r²SCAN+SOC run on Mg-Sc-Ru compound Mg3Sc4Ru (space group P4/mmm), (110) surface, slab thickness = 11.4 Å (remark: doubtful) finished: average DOS within approximately ±0.2 eV of the Fermi level = 0.995 states/eV per atom
PBEsol run on Zr-Pt-Zn compound ZrPt5Zn4 (space group P4/mmm), (110) surface, slab thickness = 6.1 Å (remark: doubtful) finished: average DOS within approximately ±0.2 eV of the Fermi level = 0.383 states/eV per atom